DFT results

Zn$_2$MgSr$_3$ (space group P4/mmm) / DFT-r2SCAN / interband ε2 (0.5 eV) 74 / interband ε2 (0.75 eV) 32 / interband ε2 (1 eV) 16 / interband ε2 (1.25 eV) 11 / interband ε2 (1.5 eV) 12 / interband ε2 (2 eV) 9.3
NaFr$_4$Cl$_5$ (space group R$\bar{3}$m) / r2SCAN + SOC / valence spin splitting 0.00 meV / valence spin splitting coefficient α 0.00 eV Å / conduction spin splitting 0.00 meV / conduction spin splitting coefficient α 0.00 eV Å
RuPtCa$_2$O$_6$ (space group C2/m) / DFT-r2SCAN / cohesive energy with spin-orbit coupling 5.13 eV/atom
Ra$_2$NCl (space group R$\bar{3}$m) / r2SCAN+rVV10 / nearest neighbours (Ra–N) 2.86 Å / nearest neighbours (Ra–Cl) 3.41 Å
CsSbO(OH)4 (space group P-1) / r2SCAN shifted to the HSE06 gap / refractive index at 589 nm (at 18° from a) 1.63 / refractive index at 589 nm (nearly perpendicular to the ac plane) 1.64 / refractive index at 589 nm (at 8° from c) 1.65
C10H7BF2N2O2 (space group P-1) / r2SCAN+rVV10 / formation energy -0.52 eV/atom
Ni$_2$CoHf (space group P4/mmm) / DFT-r2SCAN / field gradient Vzz (Hf) -0.66 ×10²¹ V/m² / field gradient's asymmetry (Hf) 0.00 / quadrupole coupling size (Hf) 53.5 MHz / highest NQR line (Hf) 11.5 MHz / field gradient Vzz (Co) -0.71 ×10²¹ V/m² / field gradient's asymmetry (Co) 0.00
Cu$_2$CoTi$_3$P$_6$O$_{24}$ (space group P1) / r2SCAN+U / net magnetic moment 0.00 μB/atom
ScY$_2$LaSb$_4$ (space group P2/m) / r2SCAN+rVV10 / mean interband ε2 from 800 to 2500 nm 10
BiScP$_2$O$_8$ (space group P$\bar{3}$m1) / DFT-r2SCAN / calculated band gap 4.08 eV
Bi$_4$GeTe$_6$S (space group P$\bar{3}$m1) / DFT-HSE06 / calculated band gap 0.76 eV
BaGeSe$_2$ (space group Pmc2$_1$) / r2SCAN+rVV10 / hole mass (along a) 0.44 m_e / hole mass (along c) 1.1 m_e / hole mass (along b) 1.7 m_e